DD-RSH-CAM gives a copper-on-lithium substitution (Cu_Li) in trigonal LiNbO₃ (remark: less sure for a partly filled d or f shell; a charge may not be stable; this method missed its lab check) a trap level Et − Ev (2+/+) of 1.77 eV, a trap depth Ec − Et (2+/+) of 4.52 eV, a trap level Et − Ev (+/0) of 4.89 eV, a trap depth Ec − Et (+/0) of 1.40 eV, a trap level Et − Ev (0/-) of 5.61 eV and a trap depth Ec − Et (0/-) of 0.68 eV.

r2SCAN with HSE06 band edges + a hydrogenic model with r2SCAN's band mass predicts that O on Si's site in β-MoSi2 (space group P6222) (remark: an unsure finite-size correction; a charge may not be stable; a less sure level; this method missed its lab check) has a trap level Et − Ev (-/2-) of 0.01 eV and a trap depth Ec − Et (-/2-) of 0.53 eV.

rev-vdW-DF2 gives substitutional defect Hf_Se in an unsupported 1T-HfSe₂ sheet one monolayer thick (remark: a carrier spreads over the cell; such values missed their lab check) a trap level Et − Ev (2+/+) of 0.07 eV, a trap depth Ec − Et (2+/+) of 0.50 eV and a CTL (+2/+1) w.r.t. vacuum of -5.62 eV.

DD-r2SCAN gives a cadmium-on-silicon substitution (Cd_Si) in zinc-blende Si₀.₅Ge₀.₅ (atomically ordered alloy, net magnetization 1 μB/cell (q = -1), 0 μB/cell (q = -2)) a trap level Et − Ev (-/2-) of 0.55 eV and a trap depth Ec − Et (-/2-) of 0.55 eV.

DD-RSH-CAM predicts that a silver-on-zinc substitution (Ag_Zn) in zinc-blende ZnSe (space group F4̄3m) (remark: less sure for a partly filled d or f shell; this method missed its lab check) has a trap level Et − Ev (0/-) of 0.69 eV and a trap depth Ec − Et (0/-) of 2.39 eV. In the lab, ZnSe (F-43m) shows a defect level above the valence band of 430 meV (for Ag, acceptor).

HISS gives a ruthenium substitutional (Ru_C) in C (space group Fd3̄m) (N↑ − N↓ equivalent to 0 μB at q = 0 and 1 μB at q = -1) (remark: this method missed its lab check) a trap level Et − Ev (0/-) of 5.35 eV and a trap depth Ec − Et (0/-) of 0.67 eV.

DD-r2SCAN predicts that a phosphorus-on-oxygen substitution (P_O) in corundum (Al₂O₃) (net spin moment: 1 μB for charge +2, 0 μB for charge +1, metastable defect configuration for charge +1) (remark: one charge is never the lowest (negative U)) has a trap level Et − Ev (2+/+) of 3.86 eV and a trap depth Ec − Et (2+/+) of 6.29 eV.

r2SCAN with HSE06 band edges predicts that a tin-on-bismuth substitution (Sn_Bi) in Aurivillius-phase SrBi₂Ta₂O₉ (space group Cmc2₁) (remark: the host's gap is unsure; this method missed its lab check) has a trap level Et − Ev (+/-) of 2.41 eV and a trap depth Ec − Et (+/-) of 1.36 eV.

r2SCAN meta-GGA predicts that a titanium substitutional (Ti_Ge) in diamond-cubic Ge (space group Fd3̄m) (lowest formation energy configuration for each q) has a trap level Et − Ev (0/-) of 0.36 eV, a shift per unit pressure of the (0/-1) defect level measured from the valence band edge, ET − EV of 8 meV/GPa and a shift per unit pressure of the (0/-1) trap depth measured from the conduction band edge, EC − ET of 38 meV/GPa. When Ge (Fd-3m) is measured, the defect level above the valence band is 0.028 eV (for Ti, single acceptor, 0/-, substitutional, corrected for Poole-Frenkel effect, DLTS).

G₀W₀@r2SCAN + r2SCAN relaxation energies predicts that a ruthenium-on-silicon substitution (Ru_Si) in sinoite (Si₂ON₂) (remark: less sure for a partly filled d or f shell; an unsure finite-size correction; a charge may not be stable; the host's gap may be too narrow; not converged with the cell's size; not checked against measurements) has a trap level Et − Ev (2-/3-) of 5.66 eV.

HISS predicts that an osmium-on-silicon substitution (Os_Si) in 4H-SiC (Si(h) site, total magnetization 0 μ_B (q = 0) and 1 μ_B (q = -1)) (remark: this method missed its lab check) has a trap level Et − Ev (0/-) of 3.15 eV and a trap depth Ec − Et (0/-) of 0.53 eV.

DD-RSH-CAM predicts that a boron-on-yttrium substitution (B_Y) in yttrium aluminum garnet (Y₃Al₅O₁₂) (remark: the carriers may be the host's own; a charge may not be stable; the host's gap may be too wide) has a trap level Et − Ev (0/2-) of 7.29 eV and a trap depth Ec − Et (0/2-) of 0.80 eV.

rev-vdW-DF2 predicts that Mn on Hf's site in free-standing monolayer 1T-HfS2 (remark: one charge is never the lowest in HSE06 (negative U); such values missed their lab check) has a trap level Et − Ev (2+/+) of 0.21 eV, a trap depth Ec − Et (2+/+) of 1.01 eV, a CTL (+2/+1) w.r.t. vacuum of -6.31 eV, a trap level Et − Ev (+/0) of -1.49 eV, a trap depth Ec − Et (+/0) of 2.71 eV and a CTL (+1/0) w.r.t. vacuum of -8.01 eV.

HSE06 hybrid DFT predicts that Ag on In's site in ZnInGaO4 (space group R3m) (remark: less sure for a partly filled d or f shell; the host's gap may be too narrow) has a trap level Et − Ev (+/0) of 0.78 eV, a trap depth Ec − Et (+/0) of 2.26 eV, a trap level Et − Ev (0/-) of 1.79 eV, a trap depth Ec − Et (0/-) of 1.24 eV, a trap level Et − Ev (-/2-) of 2.71 eV and a trap depth Ec − Et (-/2-) of 0.33 eV.

DD-RSH-CAM predicts that a sodium-on-aluminum substitution (Na_Al) in CuAu-ordered Ga₀.₅Al₀.₅As (space group P4̄m2) (ordered phase of the alloy) (remark: may be too deep) has a trap level Et − Ev (0/-) of 0.46 eV, a trap depth Ec − Et (0/-) of 1.57 eV, a trap level Et − Ev (-/2-) of 0.76 eV and a trap depth Ec − Et (-/2-) of 1.27 eV.

HSE06 hybrid DFT gives N-doped amorphous In-Ga-O (one N_O, In:Ga = 1:1) (in place of an O atom that had two Ga neighbors at 1.90 and 1.92 Å and one In neighbor at 2.24 Å) (remark: a learned potential made the glass; not checked against measurements, and a related check on crystals missed; one site in one model; may include the glass's own relaxation; includes a lasting rearrangement of the glass) a trap level Et − Ev (+/-) of 1.92 eV.

PBEsol on r2SCAN geometries predicts that an extra In atom in hydrogenated amorphous silicon nitride (SiN:H) with 20% H (mean over cells' lowest sites) (remark: not checked against measurements; the glass is a bond-switching model; the guest binds to a flaw of the glass in some cells) has a trap level Et − Ev (3+/+) of 0.14 eV and a trap level Et − Ev (+/0) of 2.46 eV.

r2SCAN+rVV10 with HSE06 band edges gives the boron interstitial (Bᵢ) in zinc-blende InP (space group F4̄3m) (remark: a lower state may be missing) a trap level Et − Ev (3+/+) of 0.34 eV, a trap depth Ec − Et (3+/+) of 1.08 eV, a trap level Et − Ev (+/0) of 1.30 eV and a trap depth Ec − Et (+/0) of 0.11 eV.

DD-RSH-CAM predicts that Zr on Hf's site in monoclinic HfO2 (space group P21/c) (remark: less sure for a partly filled d or f shell) has a trap level Et − Ev (0/-) of 6.31 eV and a trap depth Ec − Et (0/-) of 0.47 eV.

DD-r2SCAN gives C on Si's site next to interstitial Cr in diamond cubic Si (space group Fd-3m) (in its lowest form at each charge) (remark: the pair may not be bound) a trap level Et − Ev (+/0) of 0.52 eV, a shift per unit pressure of the (+1/0) defect level measured from the valence band edge, ET − EV of 42 meV/GPa and a shift per unit pressure of the (+1/0) trap depth measured from the conduction band edge, EC − ET of -59 meV/GPa.

DD-r2SCAN gives a tin-on-hafnium substitution (Sn_Hf) in HfSiO₄ (space group I4₁/amd) (lowest formation energy configuration for each q) (remark: not checked against measurements) a trap level Et − Ev (+/0) of 0.72 eV, a shift per unit pressure of the (+1/0) defect level measured from the valence band edge, ET − EV of -9 meV/GPa and a shift per unit pressure of the (+1/0) trap depth measured from the conduction band edge, EC − ET of 33 meV/GPa.

dielectric-dependent range-separated hybrid r2SCAN gives the intralayer S interstitial in freestanding monolayer 2H-WS₂ under 4% biaxial tensile strain (remark: the same atoms are lower as another defect; such values missed their lab check) a trap level Et − Ev (+/0) of 0.33 eV, a trap depth Ec − Et (+/0) of 1.58 eV and a CTL (+1/0) w.r.t. vacuum of -5.84 eV.

dielectric-dependent range-separated hybrid r2SCAN gives W on Se's site in free-standing monolayer WSe2 (2H) under 2% biaxial tension (remark: such values missed their lab check) a trap level Et − Ev (2+/+) of -0.12 eV, a trap depth Ec − Et (2+/+) of 2.40 eV, a CTL (+2/+1) w.r.t. vacuum of -5.96 eV, a trap level Et − Ev (+/0) of 0.85 eV, a trap depth Ec − Et (+/0) of 1.44 eV and a CTL (+1/0) w.r.t. vacuum of -5.00 eV.

r2SCAN+rVV10 gives As_In defect in a free-standing InSe monolayer (remark: such values missed their lab check) a trap level Et − Ev (2+/+) of -0.09 eV, a trap depth Ec − Et (2+/+) of 2.16 eV, a CTL (+2/+1) w.r.t. vacuum of -6.36 eV, a trap level Et − Ev (+/0) of 0.54 eV, a trap depth Ec − Et (+/0) of 1.53 eV and a CTL (+1/0) w.r.t. vacuum of -5.73 eV.

DD-RSH-CAM gives a silver-on-indium substitution (Ag_In) in ordered In₀.₁₂₅Al₀.₈₇₅N (space group Cm) (ordered phase of the alloy) (remark: less sure for a partly filled d or f shell) a trap level Et − Ev (+/0) of 1.67 eV, a trap depth Ec − Et (+/0) of 3.56 eV, a trap level Et − Ev (0/-) of 2.26 eV, a trap depth Ec − Et (0/-) of 2.97 eV, a trap level Et − Ev (-/2-) of 2.89 eV and a trap depth Ec − Et (-/2-) of 2.34 eV.

HSE06 hybrid DFT gives an adatom of Ti on free-standing monolayer phosphorene (remark: the same atoms are lower as another defect; such values missed their lab check) a trap level Et − Ev (+/0) of 0.74 eV, a trap depth Ec − Et (+/0) of 0.85 eV and a CTL (+1/0) w.r.t. vacuum of -4.72 eV.

G₀W₀@r2SCAN + r2SCAN relaxation energies gives a sulfur-on-nitrogen substitution (S_N) in α-Si₃N₄ (6c Wyckoff site, 3 Si neighbors, mean distance 1.73 Å) (remark: an unsure finite-size correction; a charge may not be stable; the host's gap may be too narrow; not converged with the cell's size; not checked against measurements) a trap level Et − Ev (2-/3-) of 5.51 eV.

r2SCAN+rVV10 on r2SCAN geometries gives an extra Mo atom in fluorosilicate glass (SiOF) with 7% F (averaged over cells with only the lowest-energy site of each counted) (remark: not checked against measurements; the glass is a bond-switching model) a trap level Et − Ev (3+/2+) of 0.14 eV, a trap level Et − Ev (2+/+) of 2.21 eV and a trap level Et − Ev (+/0) of 3.79 eV.

DD-RSH-CAM predicts that the iron interstitial (Feᵢ) in 2H-AlN (remark: a lower state may be missing; less sure for a partly filled d or f shell; this method missed its lab check) has a trap level Et − Ev (3+/2+) of 1.05 eV, a trap depth Ec − Et (3+/2+) of 5.35 eV, a trap level Et − Ev (2+/+) of 3.16 eV, a trap depth Ec − Et (2+/+) of 3.24 eV, a trap level Et − Ev (+/0) of 5.48 eV and a trap depth Ec − Et (+/0) of 0.91 eV.

G₀W₀@r2SCAN + r2SCAN+rVV10 relaxation energies gives interstitial Mo in h-BN (space group P63/mmc) (remark: a lower state may be missing; less sure for a partly filled d or f shell; a charge may not be stable; the host's gap may be too narrow; not converged with the cell's size; not checked against measurements) a trap level Et − Ev (0/2-) of 5.87 eV.

r2SCAN meta-GGA predicts that an extra Na atom in hydrogenated amorphous carbon (a-C:H) with 36% H (mean over cells' lowest sites) (remark: not checked against measurements; the glass is a bond-switching model; charge or spin leaves the guest in some cells) has a trap level Et − Ev (+/0) of 1.55 eV.

HSE06 hybrid DFT predicts that the arsenic interstitial (Asᵢ) in 2H-MoS₂ (space group P6₃/mmc) (remark: a lower state may be missing; a charge may not be stable; this method missed its lab check) has a trap level Et − Ev (3+/2+) of 0.02 eV and a trap depth Ec − Et (3+/2+) of 1.43 eV.